First-principles data

r²SCAN+rVV10+SOC run on BaCd2 in Imma, (110) surface, 8.8 Å film finished: calculated band gap = 0.00 eV
HSE12s run on VSn2 in I4/mcm, (100) surface, 10.0 Å film finished: calculated band gap = 0.00 eV
rVV10 run on SnGeS2Se2 in P21/m, sheet, 3 layers finished: calculated band gap = 0.24 eV
HSE06 run on TaWSi4 in P4/mmm finished: calculated band gap = 0.00 eV
HSE06 run on TiPdIn in P63/mmc, (10-10) surface, 4.0 Å film finished: calculated band gap = 0.00 eV
HSE06 run on Sc₂TaNbGe₂, (001)-cut slab, about 15 Å thick, with Zr for the outermost Sc finished: calculated band gap = 0.00 eV
HSE12s+SOC run on double perovskite Sr₂LuBiO₆, (010) surface, 5.9 Å film finished: calculated band gap = 2.83 eV
HSE06 run on Ti2IrGe2 in C2/m, (001) surface, 8.4 Å film finished: calculated band gap = 0.00 eV
r²SCAN run on orthorhombic Mn₇CrCo in Fmm2, #42 finished: calculated band gap = 0.00 eV
HSE06 run on monoclinic ScIn₃S₆ in P2₁/m, #11, (010) surface, 3.8 Å film finished: calculated band gap = 2.61 eV
revTPSS run on monoclinic AgSbTe₂ in C2/m, #12 finished: calculated band gap = 0.00 eV; vs experimental value: AgSbTe2 (rocksalt, Fm-3m): band gap 0.01 eV
MS1 run on Lu2ZrO5, (001) film, about 11 Å thick (on the ordered crystal's own axes) finished: calculated band gap = 3.46 eV
N12-SX run on orthorhombic CuBSe₂ in Pna2₁, #33 finished: calculated band gap = 2.68 eV
r²SCAN+rVV10 run on monoclinic Zr₂In in C2/m, #12, (001) surface, 20.7 Å film finished: calculated band gap = 0.00 eV
PBEsol run on hexagonal ZrNi₃Ge₂ in P6₃/mmc, #194, (101̄0) surface, 3.4 Å film finished: calculated band gap = 0.00 eV
TPSS run on NaAuI3 in C2/m, (010) surface, 8.1 Å film finished: calculated band gap = 1.12 eV
HISS run on Pt2NiAg in R-3m, (11-20) surface, 6.8 Å film finished: calculated band gap = 0.00 eV
HSE06@PBE run on trigonal InGaP₂ in P3m1, #156 finished: calculated band gap = 1.35 eV; vs experimental value: Ga0.5In0.5P (alloy, F-43m): band gap 1.92 eV (298 K, totally disordered alloy, near 1:1 Ga:In)
rev-vdW-DF2 run on rhombohedral SiSb₂Te₄ in R3̄m, #166, two-dimensional (2D) nanosheet, 2 layers finished: calculated band gap = 0.28 eV
HSEsol run on cubic LiCaCoH₆ in F4̄3m, #216, (110) surface, 7.1 Å film finished: calculated band gap = 4.24 eV
LDA (VWN) run on rhombohedral RbYTlInI₆ in R3, #146 finished: calculated band gap = 2.57 eV
r²SCAN+SOC run on hexagonal NbIr₃ in P6₃/mmc, #194, (0001) surface, 8.9 Å film finished: calculated band gap = 0.00 eV
HSE06 run on tetragonal PdNi₂Zn₃ in P4/mmm, #123, (110) surface, 5.9 Å film finished: calculated band gap = 0.00 eV
r²SCAN+SOC run on tetragonal CuAl₂Se₄ in I4̄2m, #121, (101) surface, 9.5 Å film finished: calculated band gap = 0.00 eV
PBEsol+DMFT run on tetragonal MgSc₂Co in P4/mmm, #123, (110) surface, 4.4 Å film finished: calculated band gap = 0.00 eV
HSE06 run on orthorhombic MgHgS₂ in Pmc2₁, #26, (010) surface, 14.0 Å film finished: calculated band gap = 2.45 eV
HSE06 run on monoclinic PdCo₃SiGe₃ in Cm, #8, (010) surface, 5.4 Å film finished: calculated band gap = 0.00 eV
HSE06 run on tetragonal BaMgAsF in P4/nmm, #129, (100) surface, 13.1 Å film finished: calculated band gap = 2.01 eV
HSE06 run on orthorhombic La₃Cu₂Sn₂ in Immm, #71 finished: calculated band gap = 0.00 eV
HSE06 run on NbVB in I4/mmm, (001) surface, 19.5 Å film finished: calculated band gap = 0.00 eV
r²SCAN run on tetragonal VFe₂Pt₃ in P4/mmm, #123, (101) surface, 10.5 Å film (remark: doubtful) finished: calculated band gap = 0.00 eV
HSE06 run on orthorhombic Ag₂Te₃ in Immm, #71, (001) surface, 14.9 Å film finished: calculated band gap = 0.00 eV